Calculated properties

r2SCAN+rVV10 on rescaled r2SCAN geometries run on WC (space group P-6m2), N trapped at a vacancy of W, N next to 5 W and 1 C, host C displaced off the lattice sites, including the vacancy's formation, N taken from N2 gas, removed W referred to the pure element (remark: not checked against measurements) finished: heat of solution without zero-point correction = 5.88 eV, solution energy with zero-point vibrational energy (ZPVE) evaluated at the r2SCAN level = 5.91 eV
PW6B95-D3(BJ)//ωB97X-D3(BJ) run on reaction of Ta(CH3O)5 with N2H4 to form Ta(NH2NH)(CH3O)4 and CH3OH in the gas phase (remark: the same calculation in ωB97M-V missed its lab check on activation energies; the saddle lies below the separated products) finished: enthalpic barrier at 298 K from infinitely separated reactants along the singlet reaction path = 11.9 kJ/mol
HSE06 on r2SCAN geometries run on a-Ga-Zn-O (cation ratio Ga:Zn = 1:1), Ga atom (bonded to 4 O; to 5 O without the defect; 3.81 Å from the defect) at an O vacancy (charge 0; the missing O was bonded to 4 Zn; nearest metals Zn at 1.8 Å, Zn at 1.8 Å, Zn at 1.9 Å, Zn at 3.0 Å and Ga at 3.3 Å) (remark: such values missed their lab check; a learned potential made the glass) finished: C_Q(⁷¹Ga) = 17.6 MHz
ωB97M-V/SMD//B3LYP-D4 run on sixth intermediate in the aqueous oxidation of the Ge-Si bond of Ge(OH)3-SiH3 (a cluster model of SiGe) by peracetic acid with HF, 3 further explicit waters, etchant at 1 mol/L, its parts already together, multistep oxidation; at this point: with the bond broken and nothing in its place finished: central Ge atomic charge (IAO) = 0.89 e, partial charge on the leaving silicon from intrinsic atomic orbital analysis = 1.07 e
HSE06 on r2SCAN+rVV10 geometries run on Ca-doped monoclinic Hf0.75Zr0.25O2 (P21/c) with Ca on 3.12% of cation sites and charge-compensating vacancies on 1.56% of O sites, stress-free, one quasi-random Hf23Zr8CaO63 cell (remark: not checked against measurements) finished: calculated bandgap (counting any defect levels) = 5.27 eV
r2SCAN+rVV10 run on adsorbate-free Mo(110), Cl atom (bonded to Si) of intact adsorbed SiH3Cl, coverage 0.89 per nm² (remark: at best metastable, as a reacted form is lower) finished: chlorine–silicon bond length = 2.06 Å, height along the surface normal, measured from the adsorbate-free slab's topmost heavy atom = 3.9 Å
HSE06 on r2SCAN geometries run on glassy Ga2O3, O atom (bonded to 3 Ga; 3.32 Å from the defect) at an O vacancy (charge +2; the missing O was bonded to 3 Ga; nearest metals Ga at 1.9 Å, Ga at 2.1 Å, Ga at 2.4 Å, Ga at 3.5 Å and Ga at 3.5 Å) (remark: such values missed their lab check; a learned potential made the glass) finished: ¹⁷O quadrupole coupling C_Q (eQV_zz/h) = 5.47 MHz
LAK on r2SCAN geometries run on a-In-Ga-O (cation ratio In:Ga = 1:2), O atom (bonded to 1 In and 2 Ga; 3.83 Å from the defect) at an O vacancy (charge 0; the missing O was bonded to 1 In and 2 Ga; nearest metals Ga at 1.6 Å, In at 1.7 Å, Ga at 1.9 Å, Ga at 3.0 Å and Ga at 3.4 Å) (remark: such values missed their lab check; a learned potential made the glass) finished: ¹⁷O quadrupole coupling C_Q (eQV_zz/h) = 4.88 MHz
r²SCAN run on a-InGaZnO (In:Ga:Zn = 3:2:1), O atom (bonded to 4 In; 2.63 Å from the defect) at an O vacancy (charge 0; the missing O was bonded to 4 In; nearest metals In at 1.7 Å, In at 2.1 Å, In at 2.1 Å, In at 2.3 Å and Ga at 3.3 Å) (remark: such values missed their lab check; a learned potential made the glass) finished: ¹⁷O quadrupole coupling C_Q (eQV_zz/h) = 2.55 MHz, EFG asymmetry parameter η = 0.41
GGA-PBEsol run on adsorbate-free Ni(111), band of the symmetric Ni-Mo stretch of Mo bonded to Cl, three Ni and two O (mixed with the motion of the slab's own bonds; one mode per cell) at the reacting site after the step MoO2Cl2 → MoO2Cl* + Cl*, 0.8 nm² cell (remark: not checked against measurements; the product may have lower forms) finished: infrared band strength per cell for out-of-plane polarisation = 0.5 km/mol
rev-vdW-DF2 with HSE06 band edges run on cubic CaF2, Be substituting for Ca (BeCa), with the pure elements as reservoirs (remark: not checked against measurements) finished: formation energy ΔEf with the Fermi level at the center of the bandgap = 3.75 eV, q minimizing the formation energy E_f(q) at EF = Eg/2 above the VBM = 0.00 e
binary-encounter-Bethe (BEB) theory on G0W0 levels//ωB97X-D3(BJ) run on gaseous SnMe2I, name: iododimethyltin (remark: not checked against measurements) finished: total ionization cross section at an incident electron energy of 8 eV = 0.0133 Å², total ionization cross section at an incident electron energy of 10 eV = 0.566 Å², total ionization cross section at an incident electron energy of 12 eV = 2.18 Å², total ionization cross section at an incident electron energy of 15 eV = 4.68 Å², total ionization cross section at an incident electron energy of 20 eV = 8.88 Å², total ionization cross section at an incident electron energy of 30 eV = 13.8 Å²
LAK on r2SCAN geometries run on a-InGaZnO (In:Ga:Zn = 1:4:1), O atom (bonded to 1 In, 1 Ga and 1 Zn; 3.70 Å from the defect) at an O vacancy with one H 2.6 Å away (charge -1; as H on metal; the missing O was bonded to 1 In and 2 Ga; the metals nearest to the vacant site are Ga at 1.4 Å, In at 1.9 Å, Ga at 2.1 Å, Zn at 3.1 Å and Ga at 3.4 Å) (remark: such values missed their lab check; a learned potential made the glass; metals trap two of the electrons, and in HSE06 such forms are almost never as stable as charge +1) finished: ¹⁷O quadrupole coupling C_Q (eQV_zz/h) = 5.00 MHz
harmonic transition-state theory on RPBE//rev-vdW-DF2 run on the reaction WOCl4* → WOCl3* + Cl* on Si-terminated tetragonal WSi2(112) precovered with 4.8 CH3 per nm², 1.24 nm² cell (remark: the surface itself rearranges; the layer rearranges into a higher form than its reference, and a lower one may exist; DFT didn't follow the whole path; may be too fast, as any rise to the separated fragments isn't counted) finished: log10 of the unblocked reaction probability per gas-surface encounter at 300 °C (no blocking by the layer) = -29.7
RPBE//r2SCAN+rVV10 run on bixbyite In2O3(111) ALD starting surface with 3.4 bridging hydroxyls (OH) per nm², reaction O-H* + Ta(NMe2)5 → O-Ta(NMe2)4* + HNMe2 (first ligand exchange), 1.78 nm² cell (remark: not checked against measurements) finished: energy of adsorption before reaction, with negative values for bound states = 0.89 eV, energy of reaction between isolated reactants and isolated products = -0.02 eV, ΔE_rxn from the separated reactants to the separated products, at the most favourable site found = -0.14 eV
r2SCAN+rVV10//rev-vdW-DF2 run on the reaction AlH(CH3)2Cl* → AlH(CH3)2* + Cl* on Al-terminated NiAl(100) (remark: this method puts whole depositions too far uphill; a bond is so stretched that an adsorbate may be little more than its pieces) finished: surface reaction energy ΔE, each adsorbate in its own cell = -0.26 eV
B3LYP-D4/C-PCM run on oxidative attack of the ClO⁻ ion in water on the Si–Si bond of SiH2-Si at a (100)-type edge of the hydrogen-terminated Si10 cage model of silicon, 3 further explicit waters, etchant at 1 mol/L, multistep oxidation (remark: this method missed its lab check; only the oxidant's O transfer was searched, and its Cl transfer may be much faster) finished: free energy rise between the two structures that determine the ωB97M-V barrier (25 °C) = 58.6 kJ/mol
HSE run on antiferrodistortive SrTiO3, Ir substituting for Ti (IrTi), charge 0, spin 1/2, about C1 symmetry, nucleus: O with 1 Ti at 1.94 Å, 1 Ir at 1.97 Å and 2 Sr at 2.67 to 2.70 Å, 1.97 Å from the atom with the most spin, mean of 2 alike (remark: some of the distortion may be the host's own) finished: ¹⁷O A-tensor eigenvalue of smallest magnitude = 6.53 MHz, principal component of A(¹⁷O) with the second-largest magnitude = 8.24 MHz, ¹⁷O principal hyperfine coupling constant (largest in magnitude) = -26.6 MHz, core spin-polarisation contribution to A_iso(¹⁷O) = 8.72 MHz
RPBE ΔSCF on r2SCAN+rVV10 geometries run on adsorbate-free Rh(111), C atom (in CH3; bonded to 3 H, and to Rh of the surface) of the adsorbed product of the step SiMe3* → SiMe2* + Me* (earlier: SiMe3(NMe2) dissociates at its bond to NMe2), coverage 1.01 per nm² (remark: not checked against measurements; the product may have lower forms) finished: core-level C 1s binding-energy shift (relative to C bonded to 3 H and Si in gaseous SiMe3(NMe2), after adding the adsorbate-free surface's work function) = -1.77 eV
r²SCAN run on InGaZnO4 (amorphous, low density, 4.75 g/cm³), Ga atom (bonded to 4 O; 1.68 Å from the defect) at an O vacancy (charge +2; the missing O was bonded to 2 Ga and 2 Zn; nearest metals Ga at 1.7 Å, Zn at 2.1 Å, Ga at 2.5 Å, Zn at 2.7 Å and Ga at 3.1 Å) (remark: not checked against measurements; a learned potential made the glass; includes a lasting rearrangement of the glass; without the cell's charged background, about 0.2 eV higher per unit of positive charge; with the core hole its sign may differ) finished: Ga 1s BE shift (initial state only) vs. mean Ga BE of the defect-free film = 0.56 eV, Ga 1s BE shift (initial state only, same atom, defective minus pristine) = 0.40 eV
PBEsol ΔSCF on HSE06 geometries run on Al2O3 on InGa3Zn2O8 (both amorphous), O atom (bonded to 1 H at 0.97 Å, 1 Zn at 2.01 Å and 1 Sn at 2.02 Å; bonded to the added H and Sn; 1.5 Å into the amorphous InGa3Zn2O8 from the interface) at Sn on Ga's site with added H (charge +2; 0.6 Å into the amorphous InGa3Zn2O8 from the interface) in a stack (remark: atoms' shifts narrowly missed their lab check; one small model of the interface; includes a wider rearrangement of the stack; an unsure alignment) finished: O 1s BE shift vs. the same atom without the defect = 1.27 eV, initial-state contribution to the O 1s core-level shift relative to the same atom without the defect = 0.81 eV, contribution of final-state screening to the oxygen 1s XPS shift compared with the same atom without the defect = 0.46 eV
DD-PBE0 on HSE06 geometries run on HfO2 (space group Pca21), Al on Hf's site next to interstitial H, charge +1, spin 1/2, about C1 symmetry, nucleus: Hf with 7 O at 2.05 to 2.26 Å, 2.13 Å from the atom with the most spin (remark: a lower, rearranged state exists; the electron may be partly the host's own) finished: atomic spin population (Voronoi partitioning) = -0.007 electrons
harmonic transition-state theory on RPBE//rev-vdW-DF2 run on reaction Ru(C6H6)(chd)* → Ru(C6H6)* + chd* on Ru(10-15) precovered with 11.8 H per nm², 1.69 nm² cell, chd: 1,3-cyclohexadiene (remark: an adsorbate's ring lies on the surface, and has nearly left its metal; DFT didn't follow the whole path; may be too fast, as any rise to the separated fragments isn't counted; the reactant is unbound in this method, so this means little) finished: log₁₀ of the forward rate constant kf (s⁻¹) at 200 °C = 7.8, log₁₀ of the forward rate constant kf (s⁻¹) at 300 °C = 8.8, log₁₀ of the forward rate constant kf (s⁻¹) at 400 °C = 9.6
r2SCAN on HSE06 geometries run on wurtzite AlN (space group P63mc, #186), Mg substituting for Al neighboring Zn substituting for Al (MgAl–ZnAl), charge +1, spin 3/2, about C1 symmetry, nucleus: Al with 4 N at 1.87 to 1.91 Å, 1.91 Å from the atom with the most spin (remark: the ground state is unsure; the isotropic part lacks core polarization) finished: isotropic ²⁷Al HFCC = -6.73 MHz, ²⁷Al anisotropic hyperfine constant b (A∥ = a + 2b) = 0.34 MHz
r2SCAN on r2SCAN+rVV10 geometries run on unsupported (111) nanosheet comprising 6 cationic layers of orthorhombic Pca21-ZrO2, polar axis c, with 1 × (OH⁻ added on the positive face and H⁺ added on the negative face), doped with 1 Si for Zr per 46 Å² cell, dopants in the middle layers (remark: not checked against measurements; sensitive to the arrangement of H; its sign can depend on which middle layer the dopants took) finished: change in the vacuum level difference across the slab relative to the undoped slab (positively polarised face minus negatively polarised face) = 0.34 eV
HSE06 on r2SCAN geometries run on gallium arsenide (GaAs) (space group F-43m, #216), C substituting for As at the Ga-core vacancy-type Frank partial dislocation, Burgers vector 1/3⟨111⟩, line along ⟨110⟩, fault plane (111), lowest core structure found, one defect per 16.0 Å of line (remark: not checked against measurements) finished: stable q (core site, EF − EV = Eg/2) = -1 e, lowest-formation-energy charge state in the bulk crystal, EF at midgap = -1 e
HSE06 ΔSCF on r2SCAN geometries run on a-In-Ga-O (cation ratio In:Ga = 2:1), O atom (neighbours Ga at 1.85 Å (which has 4 O), In at 2.22 Å (6 O), In at 2.33 Å (6 O), In at 2.38 Å (6 O)), defect-free, quenched sample 7 (remark: not checked against measurements; a learned potential made the glass) finished: EB(O 1s) − ⟨EB(O 1s, defect-free film)⟩ = 0.56 eV
r2SCAN with half a core hole run on amorphous In-Ga-Zn oxide (In:Ga:Zn = 2:1:2), O atom (neighbours Ga at 1.85 Å (which has 5 O), Zn at 1.97 Å (4 O), In at 2.20 Å (6 O), In at 2.58 Å (6 O)), defect-free, quenched sample 6, 1 eV broadening, energy scale calibrated to ZnO's measured peak (remark: such values missed their lab check; a learned potential made the glass) finished: oxygen K-edge XAS onset (0.25 Mb cross-section threshold) = 531.97 eV, normalized first moment of the O K-edge XAS spectrum over 528–548 eV = 538.86 eV, energy position of peak 1 of 3 in the O K-edge X-ray absorption near-edge structure = 534.2 eV, position of the 2nd of 3 oxygen K-edge absorption peaks = 539.1 eV, energy of the 3rd of 3 absorption maxima at the oxygen K edge = 542.3 eV
HISS run on Si-I, substitutional Se dopant neighboring a Ni interstitial defect (Se_Si–Ni_i), net spin 1 μB at charge +1 and 0 μB at charge 0 (remark: such barriers missed their lab check, and real ones can be far lower) finished: Marcus barrier for electron capture in charge state +1 = 0.31 eV
LAK on r2SCAN geometries run on amorphous In-Zn oxide (In:Zn = 2:1), O atom (bonded to 4 In; 3.49 Å from the defect) at interstitial H (charge -1; as a hydroxyl; nearest metals Zn at 2.4 Å, Zn at 2.6 Å, In at 2.7 Å, In at 2.8 Å and In at 2.8 Å) (remark: such values missed their lab check; a learned potential made the glass; it may ionize in a larger cell; metals trap two of the electrons, and in HSE06 such forms are almost never as stable as charge +1) finished: ¹⁷O quadrupole coupling C_Q (eQV_zz/h) = 1.77 MHz
r2SCAN+rVV10 on r2SCAN geometries run on excess La atom in non-crystalline Zn2SiO4, charge +3, mean over cells (remark: not checked against measurements; a learned potential made the glass; a lower path may be missing) finished: activation barrier for moving 10 Å from the ground-state site = 3.57 eV
PBE0-D3(BJ) on r2SCAN+rVV10 geometries run on CaMgSi2O6 with an amorphous structure, reaction Si-O + NH3 → Si-NH2 + H-O of one molecule with one Si-O bond, at one 1.7 Å bond picked for a low transition state, with the attacked Si bonded to 5 O, and the leaving O to 2 Si at an angle of 126° to the bond (remark: the same calculation in r2SCAN+rVV10 missed its lab check on reaction energies; a learned potential made the glass; other bonds change too; the search is unsure in glasses with a metal) finished: reaction energy relative to the gas-phase molecule and the pristine glass (negative = exothermic) = -0.13 eV